1. NaZrO3 (C2/m): DFT-r2SCAN average bond length from Na to its 7 closest atoms 2.630 Å